PBEsol+D3 gives AgCuO2 in P21/c a calculated band gap of 0.00 eV.

TASK predicts that the (110) surface of TiTaNiAu in P4mm (9.0 Å film) has a density of states within about 0.2 eV of the Fermi level of 0.724 states/eV per atom.

HSE03 gives WCrO4 in No. 65 (remark: not the ground state) a net moment of 0.52 μB per atom.

PET-MAD-S 1.6 (machine-learned potential) predicts that the V_{F}^{0} defect in CaAuF4 in No. 140 (pure-element reservoirs, 24-atom supercell) has a defect formation energy of 2.50 eV.

rev-vdW-DF2 predicts that the S_{i}^{0} defect in TaSn4S7Se3 in No. 156 (pure-element reservoirs, 45-atom supercell) (remark: doubtful: it includes the strain energy of another functional's geometry) has a defect formation energy of 1.48 eV.

r²SCAN+SOC gives Pd3AuSn2Sb6(0001) in No. 148 (slab thickness = 11.3 Å) a calculated band gap of 0.00 eV.

DFT (PBEsol) gives a (001) film of Sr5Sn2 (about 8 Å thick, with Pb for the outermost Sn) an ionization potential of 3.00 eV.

DFT (r2SCAN) gives Fe3Pt2Ni5 in No. 10 (remark: doubtful: it includes the strain energy of another functional's geometry) an energy of formation of -0.11 eV per atom.